Computed values

amorphous InGaZnO$_{4}$ generated with a cooling rate of 270 K/ps, In atom (neighbours O at 2.01, 2.11, 2.15, 2.19 and 2.37 Å; nearest metal Ga at 3.00 Å; 2.38 Å from the defect) at an O vacancy (charge +2; the missing O was bonded to 1 In, 1 Ga and 2 Zn; nearest metals Ga at 2.2 Å, In at 2.4 Å, Zn at 2.7 Å, Zn at 2.9 Å and Ga at 3.3 Å) / LAK on r2SCAN geometries (remark: such values missed their lab check, which had only other elements; a learned potential made the glass; the sign means little, as η is near 1) / quadrupole coupling C_Q of ¹¹⁵In 363 MHz / field-gradient asymmetry η 0.99